Simulation summary

[r2SCAN] Cs3F2Br (space group P-3m1), -4.5% biaxial strain in the (10-10) plane, other dimensions held: average nearest-neighbour interatomic distance = 3.014 angstrom, minimum distance from Cs to its nearest neighbors = 2.929 angstrom, longest Cs–neighbour distance in the first coordination sphere = 3.022 angstrom
[WC] Ge5C (space group P21, monoclinic): density of states N(E) averaged over approximately E_F ± 0.4 eV = 0.298 states/eV per atom
[HSE06] Cs2NaScH6 (space group Fm-3m, cubic): conduction-band effective mass = 0.74 m₀
[r2SCAN] Y6AlGaSe4 (space group C2/m, monoclinic): volume per atom = 25 Å3/atom
[SevenNet-0 (machine-learned potential)] PbCdSSe (space group C2/m, monoclinic): G_VRH = 18.93 GPa, Hill-averaged Young's modulus = 50.11 GPa, polycrystalline Poisson's ratio ν (Hill average) = 0.324, polycrystalline longitudinal sound velocity = 3.212 km/s, speed of sound (shear waves, polycrystal) = 1.639 km/s, Θ_D (elastic) = 186.1 K
[PBEsol+SOC] Sc2Au3Ag (space group P4mm, tetragonal): density of states N(E) averaged over approximately E_F ± 0.2 eV = 0.334 states/eV per atom
[r2SCAN] Cs3KH4O4 (space group P1): volume per atom = 18 Å3/atom
[HSE06] LuCoSi (space group P4/nmm, tetragonal): E_f = -0.6 eV per atom
[PBEsol+SOC] LaAlBr6 (space group Fm-3m, cubic): calculated E_g = 2.4 eV
[MACE-MPA-0 (machine-learned potential)] YPdZn4 (space group R3m, rhombohedral) (remark: without LO-TO splitting): highest-frequency Γ mode without LO–TO splitting = 251 cm^-1
[r2SCAN] Pt2CuAl (space group P4/mmm): density of states N(E) averaged over approximately E_F ± 0.2 eV = 0.184 states/eV per atom, mean Fermi speed = 6.583 10⁵ m/s, Drude ħω_p (rms average over x, y and z) = 4.355 eV, ħω_p,ab = 3.831 eV, unscreened plasma frequency along c = 5.249 eV, orientation-averaged ρλ product = 20.11 10⁻¹⁶ Ω m²
[HSE06] YPdHgGe2 (space group F222, orthorhombic): volume per atom = 20 Å3/atom
[HSE03+SOC] Y2Si (space group Cmcm, orthorhombic): calculated E_g = 0.0 eV
[rVV10] Sn4Se7S (space group R3m): volume per atom = 27 Å3/atom
[r2SCAN+rVV10] BaAl2 (space group Fd-3m, cubic): E_f = -0.3 eV per atom
[PET-OMAD-S (machine-learned potential)] Mg6ZnO7 (space group I4/mmm), +0.8% biaxial strain in the (110) plane: E(ε) − E(0) = 1.135 meV atom⁻¹, mean in-plane stress σ_∥ (positive = tensile) = 2.392 GPa
[PET-OMAD-S (machine-learned potential)] Zr3Pt4As4 (space group I-42m, tetragonal): elastic constant C44 = 46.94 GPa, polycrystalline Poisson's ratio ν (Hill average) = 0.362, polycrystalline longitudinal sound velocity = 3.970 km/s, speed of sound (shear waves, polycrystal) = 1.848 km/s, Θ_D (elastic) = 226.6 K
[rVV10] VS2IBr (space group P-1, triclinic), using the NbS2IBr cell parameters: lowest optical phonon frequency at Γ (imaginary shown as negative) = 55.33 cm^-1
[r2SCAN+D3(BJ)-ATM] SrScInO4 (space group Cmc21, orthorhombic): conduction-band effective mass = 0.46 m₀
[r2SCAN] MgScZr (space group I4mm, tetragonal): lowest optical phonon frequency at Γ (imaginary shown as negative) = 184.0 cm^-1, basal-plane ρ_e-ph at 300 K = 34.94 micro-ohm cm, phonon-limited resistivity along the c axis at 300 K = 83.67 micro-ohm cm, electron-phonon coupling constant λ = 0.426, average distance an electron travels between collisions at 300 K = 6.943 nm
[OFR2] ScRhPt2 (space group P4/mmm, tetragonal), uniaxial strain ε = -1% along [100]: calculated E_g = 0.0 eV
[MS2] FeIr2Cd3 (space group P4/mmm, tetragonal) (remark: not the ground state; doubtful: it includes the strain energy of another functional's geometry): E_f = 0.3 eV per atom
[PET-MAD-S 1.6 (machine-learned potential)] Y2PtCuAl4 (space group Amm2, orthorhombic): G_VRH = 52.88 GPa, Hill-averaged Young's modulus = 131.9 GPa, polycrystalline Poisson's ratio ν (Hill average) = 0.247, polycrystalline longitudinal sound velocity = 5.086 km/s, speed of sound (shear waves, polycrystal) = 2.948 km/s, Θ_D (elastic) = 367.8 K
[PBEsol] Al3AsSb2 (space group Imm2), at 4.5 GPa: calculated E_g = 0.8 eV